Calculated properties

r²SCAN on HSE06 geometries predicts that Pd incorporated on the Mg sublattice (Pd$_\text{Mg}$) in MgO (charge 0, spin 1, about Oh symmetry, nucleus: Pd with 6 O at 2.20 Å, part of the defect and with the most spin) (remark: transition-metal guests' couplings missed their lab check; the orbital term is left out, and may be large) has an anisotropic hyperfine parameter b for ¹⁰⁵Pd (A∥ = a + 2b) of 0.00 MHz.